Simulation summary

Ni₃GaTe₂ (P6₃/mmc) was studied in r2SCAN, where its shear modulus equals 23 GPa and its elastic modulus equals 58 GPa.

Within r2SCAN, BaSr₄O₅ (R-3m) is found to have a volume of 17.8 Å³/atom.

Pb₂OsO₆ (P4₂/mnm) was studied in r2SCAN, where its volumetric mass density equals 8.55 g cm⁻³, its signed distance to the hull of all other phases (positive above) equals 52 meV atom⁻¹, its cohesive energy (E_coh) equals 4.51 eV atom⁻¹ and its D(E_F) equals 0.04 per eV per atom.

Within r2SCAN, the (001) surface of Zn6O5F2 (I-4m2) is found to have an E_vac − E_VBM of 7.87 eV.

CaCo3As8O16 (P-4b2) was studied in r2SCAN+U, where its volumetric mass density equals 4.28 g cm⁻³ and its signed distance to the hull of all other phases (positive above) equals 31 meV atom⁻¹.

Within r2SCAN+rVV10, Be₂TeSe (Pna2₁) is found to have a volume of 19.6 Å³/atom.

Within r2SCAN, Zr₂N (211) (P4₂/mnm) is found to have a surface energy γ of 2.19 J m-2.

Tl₃CaHgTa₃O₁₄ (C2/c) was studied in r2SCAN+rVV10, where its E_f equals -2.19 eV atom⁻¹.

N at an interstitial site in Sc₃Hf₃Pd₂Al₄ (F-43m) was studied in r2SCAN, where its binding energy of an extra nitrogen atom to the host lattice equals 4.55 eV, its relaxation volume Ω_rel of an interstitial nitrogen atom equals -0.1 Å3 and its change in total magnetic moment of the cell on adding one N atom equals -1.37 μB.

Ti₄CoGa (P4/mcc) (non-spin-polarized) was studied in r2SCAN, where its volumetric mass density equals 5.65 g cm⁻³, its cohesive energy (E_coh) equals 4.64 eV atom⁻¹ and its D(E_F) equals 1.308 per eV per atom.

Within r2SCAN, HoCuO₂ (P2₁/c) is found to have an E_f of -2.59 eV atom⁻¹.

KBa₂Ge₃SbSe (C2/m) was studied in r2SCAN+rVV10, where its volume equals 31.9 Å³/atom.

PtSnOsTe₂S (P2₁) was studied in r2SCAN, where its calculated band-gap energy equals 0.62 eV.

TiNbCuZnGa₄ (P4/mmm) was studied in r2SCAN, where its E_f equals -0.36 eV atom⁻¹.

MnInGaS₄ (P3m1) was studied in r2SCAN+U+rVV10, where its magnetization M equals 0.00 μB per atom.

palladium disulfide (100) (P2₁/c) was studied in r2SCAN+rVV10, where its E_vac − E_VBM equals 5.44 eV.

Within r2SCAN, NdPaO₄ (P4/mmm) is found to have a volumetric mass density of 8.91 g cm⁻³ and a signed distance to the hull of all other phases (positive above) of 29 meV atom⁻¹.

Zr₂RuPd₂ (I4/mmm) was studied in r2SCAN, where its calculated band-gap energy equals 0.00 eV.

Ba₃PdO₄ (Pmmm) was studied in r2SCAN, where its E_f equals -2.34 eV atom⁻¹.

The (11-20) surface of LiNi2Ge2 (P-3m1) was studied in r2SCAN, where its r2SCAN molecular adsorption energy of H₂O equals -0.74 eV.

Within r2SCAN, ScMg₇ (P-43m) is found to have an E_f of 0.00 eV atom⁻¹.

Within r2SCAN+rVV10, MgAl₄As₄Te (150) (Cmc2₁) is found to have a surface energy γ of 0.72 J m-2.

Ba8Zr3Ta4O24 (Cmmm) was studied in r2SCAN, where its calculated band-gap energy equals 3.11 eV.

AlSbO4 (P-421m) was studied in r2SCAN+rVV10, where its bulk modulus K equals 227 GPa.

Within r2SCAN, Ca₄ReN₄ (P-1) is found to have a magnetization M of 0.00 μB per atom.

The (211) surface of HfMo7 (Im-3m) was studied in r2SCAN, where its surface energy γ equals 2.97 J m-2.

Within r2SCAN, Fe₈Ga (5-4-13) (R-3) is found to have a surface energy γ of 2.47 J m-2.

Y6ScMg22 (R3m) was studied in r2SCAN, where its E_f equals -0.05 eV atom⁻¹.

Ba₄SiTe₂ (I-42d) was studied in r2SCAN, where its volumetric mass density equals 4.94 g cm⁻³, its signed distance to the hull of all other phases (positive above) equals 21 meV atom⁻¹ and its cohesive energy (E_coh) equals 3.86 eV atom⁻¹.

Within the study of adsorption in HSE06 (starting from r2SCAN's structures), La₂Pd₄Ga₃ (021) (Cmce) is found to have an E_ad of H using HSE06 of -0.62 eV, a HSE06 adsorption energy of CO of -1.35 eV and a difference in adsorption energy (H minus CO) at the HSE06 level of 0.74 eV.

FrIr₂B₂ (I4/mmm) was studied in r2SCAN+rVV10, where its magnetization M equals 0.00 μB per atom.

Ta₇Nb₁₂N₂₀ (P-6m2) was studied in PBEsol, where its shear modulus equals 223 GPa and its elastic modulus equals 550 GPa.